Simulation summary

Task: estimate the rev-vdW-DF2 result for single H atom on the (100) facet of CoSi terminated by both Co and Si, precovered with 15.4 H per square nanometre (surface cell area 1.56 nm²).
Answer: shortest bond from adsorbate H to surface Co 1.55 Å and shortest bond from adsorbate H to surface Si 1.82 Å